Computed values

With WC, we obtain for a neutral native hydrogen interstitial ($\mathrm{H_{i}}$) in cesium octahydrotriborate (CsB$_3$H$_8$) in Cmcm (periodic cell with 72 atoms) a total spin magnetic moment of the cell of 1 μB and a maximum local spin moment of 0.082 μB.
Calculations on a neutral iron-on-titanium antisite defect (FeTi) in Ti$_3$FeAl$_3$Si$_2$ (titanium iron aluminum silicide) in P31m (periodic cell with 27 atoms) with DFT-r2SCAN (remark: doubtful) yield a total spin magnetic moment of the cell of 2.092 μB.
With DFT-PBEsol, we obtain for arsenic at the carbon position (AsC) in BaNCOI in Pnma (1 out of 8) a total spin magnetic moment of the cell of 1 μB and a maximum local spin moment of 0.286 μB.
With DFT-r2SCAN, we obtain for a neutral Hf vacancy in HfFe4Pt in F-43m (24-atom cell) (remark: doubtful) a total spin magnetic moment of the cell of 41.89 μB.
Calculations on a neutral hydrogen-site vacancy ($\mathrm{v_{H}}$) in a sheet of VSe$_2$H (periodic cell with 48 atoms) with PBEsol+SOC yield a total spin magnetic moment of the cell of 1 μB, a maximum local spin moment of 0.320 μB and a largest single-atom μ$_{orb}$ (magnitude) of 0.006 μB.
Calculations on Si substituting for V in alpha-Cu3V2O8 in P-1 (1 in 4) with r2SCAN+rVV10 yield a total spin magnetic moment of the cell of 5 μB and a maximum local spin moment of 0.695 μB.
Calculations on germanium at the antimony position (GeSb) in ScSbO$_4$ in I4$_1$md (1 out of 4) with AM05 (remark: doubtful: the moment doesn't fit the electron count, so bands are partly filled on this k-mesh) yield a total spin magnetic moment of the cell of 0.884 μB and a maximum local spin moment of 0.180 μB.
With DFT-PBEsol, we obtain for cadmium at the aluminum position (CdAl) in monoclinic aluminum niobate (1 out of 6) a total spin magnetic moment of the cell of 1 μB and a maximum local spin moment of 0.281 μB.
With B1WC, we obtain for phosphorus at the selenium position (PSe) in stannite Ag$_2$CdSnSe$_4$ (1 out of 20) a total spin magnetic moment of the cell of 1 μB and a maximum local spin moment of 0.213 μB.
Calculations on Ge substituting for Bi (site 1 of 2) in SiBi4Se7 in P-3m1 (1 in 12) with rVV10 (remark: doubtful) yield a total spin magnetic moment of the cell of 0.314 μB and a maximum local spin moment of 0.024 μB.
With DFT (LDA), we obtain for a neutral H interstitial in LiOsCl6 in C2/m (32-atom cell) (remark: doubtful) a total spin magnetic moment of the cell of 0.075 μB and a maximum local spin moment of 1.451 μB.
With DFT-r2SCAN, we obtain for a neutral O vacancy (site 2 of 2) in Pb2CoTeO6 in C2/m (30-atom cell) a total spin magnetic moment of the cell of 9 μB and a maximum local spin moment of 2.605 μB.
Calculations on oxygen at the nitrogen position (ON) (5-fold site) in Ca$_3$MnN$_3$ (calcium manganese nitride) in Cmcm (1 out of 12) with r2SCAN+rVV10 yield a total spin magnetic moment of the cell of 1 μB and a maximum local spin moment of 2.401 μB.
With N12, we obtain for a neutral Ga vacancy (site 1 of 2) in Ga2Al3N5 in R3m (40-atom cell) a total spin magnetic moment of the cell of 3.001 μB and a maximum local spin moment of 0.542 μB.
Calculations on O substituting for N (site 2 of 3) in alpha-P3N5 in C2/c (1 in 20) with TASK yield a total spin magnetic moment of the cell of 1 μB and a maximum local spin moment of 0.300 μB.
With DFT (LDA), we obtain for Ti substituting for V (site 2 of 2) in YInV2O8 in I-4m2 (1 in 8) (remark: doubtful) a total spin magnetic moment of the cell of 0.000 μB and a maximum local spin moment of 0.000 μB.
With BEEF-vdW, we obtain for Br substituting for Se (next to 3 Hf) in Hf2ZrS4Se2 in P3m1 (1 in 8) (remark: doubtful) a total spin magnetic moment of the cell of 0.190 μB and a maximum local spin moment of 0.029 μB.
Calculations on a neutral native niobium interstitial ($\mathrm{Nb_{i}}$) in TaNb$_2$MoS$_8$ (tantalum niobium molybdenum sulfide) in P$\bar{6}$m2 (periodic cell with 48 atoms) with HSE12s yield a total spin magnetic moment of the cell of 3.233 μB and a maximum local spin moment of 0.605 μB.
With DFT (LDA), we obtain for a neutral scandium-site vacancy (VSc) (site 2 of 4) in YScN$_2$ (yttrium scandium nitride) in R3m (periodic cell with 48 atoms) (remark: doubtful) a total spin magnetic moment of the cell of 0.950 μB.
Calculations on B substituting for Zn (site 2 of 3) in ordered Cd0.5Zn0.5S0.5Se0.5 in Pmm2 (1 in every 6 substituted) with DFT-PBEsol (remark: doubtful: the k-mesh, or the interpolation on it, may be too coarse) yield a total spin magnetic moment of the cell of 0.125 μB and a maximum local spin moment of 0.026 μB.
With DFT-r2SCAN, we obtain for osmium at the ruthenium position (OsRu) (site 1 of 3) in Sc-Ru-Fe compound Sc$_6$Ru$_5$Fe in C2/m (1 out of 10) (remark: doubtful: the cells may be in different spin or electronic states, so their differences needn't come from the stated change) a total spin magnetic moment of the cell of 4.722 μB.
Calculations on a neutral F interstitial in CsHgBiF6 in P312 (27-atom cell) with HLE16 yield a total spin magnetic moment of the cell of 1 μB and a maximum local spin moment of 0.223 μB.
With optB88-vdW, we obtain for iridium at the ruthenium position (IrRu) in RuAgF$_6$ (ruthenium silver fluoride) in P$\bar{3}$1c (1 out of 6) a total spin magnetic moment of the cell of 17 μB and a maximum local spin moment of 1.909 μB.
With r2SCAN+rVV10, we obtain for a neutral arsenic-on-sulfur antisite defect (AsS) (site 4 of 4) in seligmannite (CuPbAsS$_3$) (periodic cell with 24 atoms) a total spin magnetic moment of the cell of 0.927 μB and a maximum local spin moment of 0.206 μB.
Calculations on a neutral manganese-site vacancy (VMn) in TiMnO$_4$ (titanium manganese oxide) in Cccm (periodic cell with 36 atoms) with HISS (remark: doubtful: a reported test of magnetic order or of stability may not show what is said of it) yield a total spin magnetic moment of the cell of 11 μB.
Calculations on a neutral sulfur-site vacancy (VS) (site 8 of 8) in Hf$_2$ZrTiS$_8$ (hafnium zirconium titanium sulfide) in P3m1 (periodic cell with 36 atoms) with r2SCAN-L (remark: doubtful: the moment doesn't fit the electron count, so bands are partly filled on this k-mesh) yield a total spin magnetic moment of the cell of 1.579 μB and a maximum local spin moment of 0.268 μB.
Calculations on Be substituting for Ni (site 1 of 2) in α-NiMoO4 in C2/m (1 in 4) with DFT-PBEsol yield a total spin magnetic moment of the cell of 6 μB and a maximum local spin moment of 1.526 μB.
Calculations on indium at the hafnium position (InHf) in a sheet of HfSHBr (1 out of 9) with DFT-HSE06 (remark: doubtful) yield a total spin magnetic moment of the cell of 0.500 μB and a maximum local spin moment of 0.037 μB.
With DFT-HSE06, we obtain for phosphorus at the sulfur position (PS) (site 2 of 2) in a sheet of Sn$_3$S$_5$Se (1 out of 20) a total spin magnetic moment of the cell of 1 μB and a maximum local spin moment of 0.326 μB.
Calculations on sodium at the barium position (NaBa) (9-fold site) in Ba$_4$Zr$_3$O$_{10}$ (barium zirconium oxide) in I4/mmm (1 out of 8) with DFT-r2SCAN yield a total spin magnetic moment of the cell of 0.998 μB and a maximum local spin moment of 0.106 μB.
Calculations on tellurium at the iodine position (TeI) in gold(I) iodide (AuI) in Cmme (1 out of 16) with DFT (LDA) (remark: doubtful: the moment doesn't fit the electron count, so bands are partly filled on this k-mesh) yield a total spin magnetic moment of the cell of 0.750 μB and a maximum local spin moment of 0.459 μB.
Calculations on a neutral Ge vacancy (site 1 of 3) in SnGe3Si12 in P1 (48-atom cell) with MS0 yield a total spin magnetic moment of the cell of 0.001 μB and a maximum local spin moment of 0.000 μB.